Computed values

A (100)-oriented surface of monoclinic ordered Sc0.6In0.4N (C2/m) (9.2 Å film) was studied in r²SCAN, where its surface energy per unit area equals 2.61 J/m2. monoclinic Na4Mg4SbP3 (Cm) was studied in r²SCAN, where its volumetric mass density equals 2.102 g cm⁻³, its avg. NN distance r_NN equals 2.682 Å, its a-axis lattice constant equals 20.39 Å, its b-axis lattice constant equals 4.407 Å, its unit-cell edge length c equals 7.634 Å and its ∠(a, c) of the conventional cell equals 111.6 deg. The (10-10) surface of Mg2PtSi (P63/mmc) (7.4 Å film) was studied in PBEsol, where its E_vac − E_F equals 3.71 eV. The point defect Al_{Ge} in orthorhombic ordered Ge0.5Si0.5O2 (C2221) (1 in 4) was studied in PBEsol, where its total spin magnetic moment of the cell equals 0.999 μB and its maximum local spin moment equals 0.141 μB. Within PBE, the (010) surface of Al5InP6 (Cm) (5.9 Å film) is found to have an E_vac − E_VBM of 5.64 eV. Within PBE, the (001) surface of YP (Fm-3m) (5.6 Å film) is found to have an E_vac − E_F of 3.77 eV. A (010)-oriented surface of orthorhombic Zr4CrN5 (Immm) (4.5 Å film) was studied in PBEsol, where its E_vac − E_F equals 2.73 eV. Within LDA, rhombohedral CaMgSiCO6 (R3) (remark: doubtful) is found to have a direction-averaged hole mass m_h (harmonic mean) of 9.105 m_e.